Simulation summary

1. GaN in #186, ordered substitutional alloy with In occupying 1/6 of the Ga sites, wurtzite phase, neutral Ga$_5$InN$_6$ cell with P31m symmetry: DFT (r2SCAN) (remark: good to about 1 Å³) ΔV per In atom vs. the undoped host 7.4 Å³